Formula & System & Method & Remark & Result \\
\hline
atomic Ir adlayer on Al/Ir-terminated IrAl(110) & 1.02 nm² cell & r2SCAN+rVV10//rev-vdW-DF2 & not checked against measurements; lies above a mixture of thinner and denser layers in rev-vdW-DF2 & adlayer formation energy per adsorbate at 3.9/nm², with bulk Ir as the reference state 1.25 eV; adlayer formation energy per adsorbate at 5.9/nm², with bulk Ir as the reference state 1.22 eV; adlayer formation energy per adsorbate at 7.8/nm², with bulk Ir as the reference state 0.88 eV; adlayer formation energy per adsorbate at 9.8/nm², with bulk Ir as the reference state 0.78 eV; adlayer formation energy per adsorbate at 11.7/nm², with bulk Ir as the reference state 0.62 eV; adlayer formation energy per adsorbate at 13.7/nm², with bulk Ir as the reference state 0.49 eV \\
the Σ13 (320)[001] symmetric tilt grain boundary in rock-salt HfN & - & PBEsol + Landauer transport & the same calculation in r2SCAN missed its lab check on pure metals' clean boundaries & AR 0.985 fΩ m²; mean reflection coefficient for electrons 53.1 %; ballistic Landauer conductance per unit area 0.5390 ×10¹⁵ S/m² \\
the reaction Ir(CH2CHCHCH2)(Cp)* + O* → Ir(cyclo[CCHCHCHCH])(CH2CHCHCH2)* + OH* on Ir(211) & - & harmonic transition-state theory on rev-vdW-DF2 & this method missed its lab check on barriers; the barrier may be far too high, as the path may not begin at the reactant's lowest pose & log10 of the forward rate coefficient in s⁻¹ per surface site at 200 °C, for unit coverages of the reactants -0.5; log10 of the forward rate coefficient in s⁻¹ per surface site at 300 °C, for unit coverages of the reactants 1.9; log10 of the forward rate coefficient in s⁻¹ per surface site at 400 °C, for unit coverages of the reactants 3.6; log10(k$_{rev}$/s⁻¹) at 300 °C, per site at unit coverages -12.3 \\
silicon-I & pair made of an interstitial C atom and a Ga substitutional, charge 0, C2v symmetry, local vibrational mode: the highest of 2 & PBEsol at r2SCAN's lattice & - & ω$_{harm}$ (64-site cell, 1 k-point) 964 1/cm \\
perovskite CaTiO3 with 3 Zr for Ti in 8 formula units & one quasi-random cell, stress-free, space group P1, pseudocubic axes a ≤ b ≤ c & r2SCAN+rVV10 & not checked against measurements & cell length a 3.880 Å; unit cell parameter b 3.890 Å; unit-cell dimension c 3.892 Å; V/f.u. 58.72 Å³; mean octahedron–anion–octahedron bond angle 150.1 degrees; maximum absolute deviation of the lattice angles α, β, γ from 90° 1.5 degrees \\
zinc blende AlN with Zn on 33.3% of the cation sites and Ta on 16.7% of the cation sites & stress-free, one quasi-random Al24Zn16Ta8N48 cell & r2SCAN+rVV10 & not checked against measurements & a-axis lattice parameter 4.513 Å \\
reaction MoO(OH)I$_{2}$* + H* → MoOI$_{2}$* + H$_{2}$O* on the Mo(321) surface & - & harmonic transition-state theory on rev-vdW-DF2 & this method missed its lab check on barriers; a bond is so stretched that an adsorbate may be little more than its pieces; the path may rise further; the barrier may be far too high, as the path may not begin at the reactant's lowest pose; only an estimate, as no saddle converged & log10 of the forward rate coefficient in s⁻¹ per surface site at 200 °C, for unit coverages of the reactants -6.8; log10 of the forward rate coefficient in s⁻¹ per surface site at 300 °C, for unit coverages of the reactants -3.3; log10 of the forward rate coefficient in s⁻¹ per surface site at 400 °C, for unit coverages of the reactants -0.9; log10(k$_{rev}$/s⁻¹) at 300 °C, per site at unit coverages 6.0 \\
ferroelectric Pca2_1 Hf$_{0.5}$Zr$_{0.5}$O$_{2}$(001) film sandwiched between Ti-terminated TiN(111) electrodes under short-circuit conditions & 8 cation planes thick, ordered alloy, rock-salt TiN strained to fit the film, abrupt single-domain model, polarization counted from cubic fluorite, with 1/2 F added for each outermost cation at its top interface, at the top electrode & LDA on r2SCAN+rVV10 geometries & the same calculation in r2SCAN+rVV10 missed its lab check; sensitive to spin; includes any change in the interface's bonding & ferroelectric modulation of the electron barrier height (polarisation away from minus towards the electrode) -0.16 eV \\
amorphous SiO2 with 4.1 OH per nm², carrying the product of O-H* + Mo(C6H6)2 → O-Mo(C6H6)(C6H6·H)* & H2 adsorbed, 1.45 nm² cell & r2SCAN+rVV10 & not checked against measurements; one patch of a glass that a learned potential made; the precursor's own reaction is doubtful; the slab has a lower form & molecular ΔE$_{ads}$ (negative for binding) -0.09 eV \\
gas-phase reaction Ir(Me-amd)(cod) → Ir(Me-amd) + cod & Me-amd: N,N'-dimethylacetamidinato, cod: 1,5-cyclooctadiene & r2SCAN-D4//PBE0-D3(BJ) & not checked against measurements & ΔH$_{diss}$(298 K) of the bond 492.6 kJ/mol \\
reaction Rh(C$_{2}$H$_{5}$)F$_{5}$* + H* → RhF$_{5}$* + C$_{2}$H$_{6}$* on the Rh(111) surface & - & rev-vdW-DF2 & this method missed its lab check; only an estimate, as no saddle converged & barrier height from the separately adsorbed reactants 1.45 eV \\
near-interface oxygen vacancy in a-Al$_{2}$O$_{3}$/a-In$_{3}$GaZn$_{2}$O$_{8}$ & 5.2 Å into the amorphous Al2O3 from interface 1, total charge +1, reaction: H in the O vacancy → the vacancy + H on a nearby anion & r2SCAN + transition-state theory with a kT/h prefactor & one path at one site in one model; not checked against measurements & lg(k$_{f}$/s⁻¹), ZPE-corrected, at 125 °C -30.5; lg(k$_{f}$/s⁻¹), ZPE-corrected, at 400 °C -12.5; log10 of the backward rate constant in s⁻¹, including ZPE correction, at 125 °C -1.6; log10 of the backward rate constant in s⁻¹, including ZPE correction, at 400 °C 4.6 \\